First-principles data

Task: estimate the N12 result for a substitutional Li impurity at the Pd site (site 1 of 3) in AgPd<sub>3</sub>La<sub>4</sub> (Pmm2, No. 25) (1 in 12).
Answer: mean density of states in a window of roughly ±0.4 eV centred on E<sub>F</sub> 1.041 states/eV per atom

Task: estimate the DFT-r2SCAN result for a neutral Zr vacancy in In<sub>3</sub>Zr (I4/mmm, No. 139) (36-atom cell).
Answer: mean density of states in a window of roughly ±0.4 eV centred on E<sub>F</sub> 0.380 states/eV per atom

Task: estimate the DFT-r2SCAN result for a neutral Rh vacancy (site 2 of 2) in Rh<sub>6</sub>MnNb (P4/mmm, No. 123) (32-atom cell).
Answer: mean density of states in a window of roughly ±0.4 eV centred on E<sub>F</sub> 0.905 states/eV per atom, spin polarisation near the Fermi level 9.59 %, total spin moment per cell 15.29 μ_B and largest atomic spin magnetic moment 4.021 μ_B

Task: estimate the DFT-HSE06 result for Nb15ReRh16 (I4/mmm).
Answer: mean density of states in a window of roughly ±0.4 eV centred on E<sub>F</sub> 0.615 states/eV per atom